DFT results

- α-cristobalite SiO2(101) with 4.9 single silanols per nm², loss peak (mostly the O-H stretch of OH bonded to Hf; the lower in wavenumber of 2 such) in the infrared difference spectrum (after less before, reacting groups only, field normal to the surface, 20 cm-1 line width) of the step Hf-O-H* + Ti(OMe)4 → Hf-O-Ti(OMe)3* + MeOH (earlier: HfCl4 binds at O-H and loses Cl as HCl, then H2O replaces the grafted group's Cl with OH, releasing HCl (three times)), 1.6 nm² cell: r2SCAN+rVV10 (remark: not checked against measurements; the product may have lower forms) lost infrared intensity, normalised to one cell and quoted for a single line of matching height 16 km/mol